Computed values

Formula  Space group  System  Functional  Remark  Result
Ru  Fm-3m  fully relaxed (110)[1-10] shear deformation  r²SCAN  past the first instability in r2SCAN  lowest phonon frequency (over a small supercell's wavevectors without the translations, negative if imaginary, at 14% shear strain) -2.62 THz; lowest phonon frequency (over a small supercell's wavevectors without the translations, negative if imaginary, at 24.5% shear strain) -5.62 THz
Ag3Sn  Pmmn  D0a structure, axes b < c < a, in tension along [001], other stresses relaxed  r²SCAN  past the first instability in r2SCAN  lowest phonon frequency (over a small supercell's wavevectors without the translations, negative if imaginary, at 17.5% tensile strain) 0.53 THz
RuSi  Pm-3m  in tension along [210], other stresses relaxed  r²SCAN  past the first instability in r2SCAN  lowest phonon frequency (over a small supercell's wavevectors without the translations, negative if imaginary, at 7.5% tensile strain) -2.12 THz; lowest phonon frequency (over a small supercell's wavevectors without the translations, negative if imaginary, at 10% tensile strain) -4.17 THz; lowest phonon frequency (over a small supercell's wavevectors without the translations, negative if imaginary, at 15% tensile strain) -5.98 THz
AlP  F-43m  [100] tensile deformation with full transverse and shear relaxation  r²SCAN  -  lowest phonon frequency (over a small supercell's wavevectors without the translations, negative if imaginary, at 20% tensile strain) 3.25 THz; lowest phonon frequency (over a small supercell's wavevectors without the translations, negative if imaginary, at 27.5% tensile strain) 2.88 THz; lowest phonon frequency (over a small supercell's wavevectors without the translations, negative if imaginary, at 30% tensile strain) 2.10 THz
TaSi2  P6222  C40 structure, in tension along [10-10], other stresses relaxed  r²SCAN  -  lowest phonon frequency (over a small supercell's wavevectors without the translations, negative if imaginary, at 12.5% tensile strain) 2.10 THz
SiO2  P42/mnm  rutile-type structure, in tension along [100], other stresses relaxed  r²SCAN  past the first instability in r2SCAN  lowest phonon frequency (over a small supercell's wavevectors without the translations, negative if imaginary, at 12.5% tensile strain) -4.61 THz; lowest phonon frequency (over a small supercell's wavevectors without the translations, negative if imaginary, at 15% tensile strain) -6.96 THz; lowest phonon frequency (over a small supercell's wavevectors without the translations, negative if imaginary, at 17.5% tensile strain) -8.30 THz
Mo3Si  Pm-3n  Cr3Si prototype, [111] tensile loading, all other stresses zero  r²SCAN  -  lowest phonon frequency (over a small supercell's wavevectors without the translations, negative if imaginary, at 17.5% tensile strain) 1.10 THz
SiC  F-43m  in shear on (110) along [1-10], other stresses relaxed  r²SCAN  -  lowest phonon frequency (over a small supercell's wavevectors without the translations, negative if imaginary, at 45.5% shear strain) 4.15 THz
MgAl2O4  Fd-3m  spinel, uniaxial-stress tension along [110]  r²SCAN  -  lowest phonon frequency (over a small supercell's wavevectors without the translations, negative if imaginary, at 10% tensile strain) 5.76 THz; lowest phonon frequency (over a small supercell's wavevectors without the translations, negative if imaginary, at 15% tensile strain) 2.26 THz